First-principles data

HfSe3 (001) (P21/m)/CuAlS2 (110) (I-42d) stack by r²SCAN+rVV10 => work of separation 0.380 J m-2, shortest interatomic distance across the interface 2.63 Å, interface dipole Δ -0.244 eV
ZnO (0001)A (P63mc)/Ca3AsN (110) (Pnma) stack by r²SCAN+rVV10 => work of separation 2.04 J m-2, shortest interatomic distance across the interface 1.97 Å, interface dipole Δ 1.87 eV
LuNiSb (110) (F-43m)/K2O (110) (Fm-3m) stack by r²SCAN+rVV10 => work of separation 2.08 J m-2, shortest interatomic distance across the interface 2.05 Å, interface dipole Δ 3.56 eV
I41/amd MoB(001) on Fm-3m NdTe(100) by r²SCAN+rVV10 => work of separation 1.97 J m-2, shortest interatomic distance across the interface 2.79 Å, contact potential difference Φ(MoB) − Φ(NdTe) 1.57 eV
MoO2 (100) (P42/mnm)/MoB2 (10-14) (R-3m) stack by r²SCAN+rVV10 => work of separation 1.84 J m-2, shortest interatomic distance across the interface 1.45 Å, contact potential difference Φ(MoO2) − Φ(MoB2) 0.514 eV
ErAs (100) (Fm-3m)/Ru (0001) (P63/mmc) stack by r²SCAN+rVV10 => work of separation 2.66 J m-2, shortest interatomic distance across the interface 2.51 Å, contact potential difference Φ(ErAs) − Φ(Ru) -1.06 eV
Rh2P (110) (Fm-3m)/W (111) (Im-3m) stack, fit 3 by r²SCAN+rVV10 => work of separation 4.43 J m-2, shortest interatomic distance across the interface 2.33 Å, contact potential difference Φ(Rh2P) − Φ(W) 0.613 eV
Ru(0001) on Li2CO3(001) (zabuyelite structure) by r²SCAN+rVV10 (remark: this method failed a lab check: a work of adhesion's change between two substrates) => work of separation 0.490 J m-2, work of adhesion (limited to the metal's work of cohesion) 0.485 J m-2, Young contact angle θ_Y 148 deg
YCuO2 (11-22) (P63/mmc)/ZnTe (100) (F-43m) stack by r²SCAN+rVV10 => work of separation 0.900 J m-2, shortest interatomic distance across the interface 1.99 Å, interface dipole Δ -0.734 eV
double-layer FeCl3 by r²SCAN+rVV10 => work of separation 0.191 J m-2, shear stiffness per unit area 10.3 GPa/nm, interlayer gap between outermost atomic planes 3.08 Å
Li(110) on W2C(101) (ζ-Fe2N structure) by r²SCAN+rVV10 => work of separation 2.57 J m-2, work of adhesion (limited to the metal's work of cohesion) 1.10 J m-2, Young contact angle θ_Y 0 deg, separation between the metal and substrate slabs 1.65 Å
P4/mmm Ba2Nb5O9(001) on F-43m InSb(100) by r²SCAN+rVV10 (remark: this method failed a lab check: work of separation) => work of separation 0.848 J m-2
Nb3B2 (100) (P4/mbm)/YPd3 (100) (Pm-3m) stack by r²SCAN+rVV10 => work of separation 4.17 J m-2, shortest interatomic distance across the interface 2.16 Å, contact potential difference Φ(Nb3B2) − Φ(YPd3) -0.766 eV
CuAl2 (211) (I4/mcm)/NiSi2 (111) (Fm-3m) stack by r²SCAN+rVV10 => work of separation 2.17 J m-2, shortest interatomic distance across the interface 2.40 Å, contact potential difference Φ(CuAl2) − Φ(NiSi2) -0.405 eV
ScSi (111) (Cmcm)/W (100) (Im-3m) stack, fit 3 by r²SCAN+rVV10 => work of separation 4.11 J m-2, shortest interatomic distance across the interface 2.36 Å, contact potential difference Φ(ScSi) − Φ(W) -0.244 eV
YCu5 (0001) (P6/mmm)/VH2 (111) (Fm-3m) stack by r²SCAN+rVV10 => work of separation 2.68 J m-2, shortest interatomic distance across the interface 2.22 Å, contact potential difference Φ(YCu5) − Φ(VH2) -0.459 eV
NdZn (111) (Pm-3m)/LiRhO2 (0001) (R-3m) stack by r²SCAN+rVV10 (remark: this method failed a lab check: work of separation) => work of separation 1.73 J m-2
Cu (100) (Fm-3m)/SrCeN2 (10-14) (R-3m) stack by r²SCAN+rVV10 (remark: this method failed a lab check: work of separation) => work of separation 1.49 J m-2
Ti8Se3 (20-1) (C2/m)/Cu (100) (Fm-3m) stack, fit 2 by r²SCAN+rVV10 => work of separation 3.53 J m-2, shortest interatomic distance across the interface 2.47 Å, contact potential difference Φ(Ti8Se3) − Φ(Cu) -0.898 eV
ThTe (111) (Pm-3m)/MoTe2 (001) (P21/m) stack, fit 2 by r²SCAN+rVV10 => work of separation 1.35 J m-2, shortest interatomic distance across the interface 2.99 Å, contact potential difference Φ(ThTe) − Φ(MoTe2) -1.58 eV
Ag3PS4 (010) (Pmn21)/CuGaSe2 (101) (I-42d) stack by r²SCAN+rVV10 => work of separation 0.354 J m-2, shortest interatomic distance across the interface 2.16 Å, interface dipole Δ 0.0747 eV
BaF2 (111) (Fm-3m)/Ag3AsS4 (010) (Pmn21) stack by r²SCAN+rVV10 => work of separation 0.300 J m-2, shortest interatomic distance across the interface 2.38 Å, interface dipole Δ -0.505 eV
Ti2AlC (0001) (P63/mmc)/LaSF (001) (P4/nmm) stack by r²SCAN+rVV10 (remark: this method failed a lab check: work of separation) => work of separation 2.43 J m-2
LiF (100) (Fm-3m)/SrSnO3 (010) (Pnma) stack by r²SCAN+rVV10 => work of separation 1.22 J m-2, shortest interatomic distance across the interface 2.00 Å, interface dipole Δ -0.818 eV
Mg2SiO4 (010) (Pnma)/SnO2 (100) (P42/mnm) stack, fit 2 by r²SCAN+rVV10 => work of separation 1.84 J m-2, shortest interatomic distance across the interface 1.94 Å, interface dipole Δ -1.73 eV
SrHBr (001) (P4/nmm)/PbBrF (001) (P4/nmm) stack by r²SCAN+rVV10 => work of separation 0.459 J m-2, shortest interatomic distance across the interface 3.42 Å, interface dipole Δ -0.0656 eV
Ti (0001) bonded to anti-rutile-structured Ti2N (110) by r²SCAN+rVV10 => work of separation 4.40 J m-2, work of adhesion (limited to the metal's work of cohesion) 4.40 J m-2, Young contact angle θ_Y 33.8 deg, separation between the metal and substrate slabs 1.52 Å
Os (0001) bonded to orthorhombic perovskite-structured LaScO3 (100) by r²SCAN+rVV10 (remark: this method failed a lab check: a work of adhesion's change between two substrates) => work of separation 1.69 J m-2, work of adhesion (limited to the metal's work of cohesion) 1.69 J m-2, Young contact angle θ_Y 122 deg
CaCN2 (01-12) (R-3m)/ZnGeP2 (110) (I-42d) stack by r²SCAN+rVV10 => work of separation 0.961 J m-2, shortest interatomic distance across the interface 2.12 Å, interface dipole Δ -2.26 eV
C (0001) (P63/mmc)/TaN (100) (Fm-3m) stack, fit 2 by r²SCAN+rVV10 => work of separation 0.628 J m-2, shortest interatomic distance across the interface 2.96 Å, contact potential difference Φ(C) − Φ(TaN) 1.11 eV
SrTiO3 (110) (Pm-3m)/Si3Ge (112) (P-4m2) [diamond structure (110)] stack by r²SCAN+rVV10 => work of separation 1.80 J m-2, shortest interatomic distance across the interface 1.71 Å, interface dipole Δ -1.24 eV
AuSn4 (001) (Ccce)/ScAlN2 (100) (Pmc21) [wurtzite (11-20)] stack by r²SCAN+rVV10 (remark: this method failed a lab check: work of separation) => work of separation 1.08 J m-2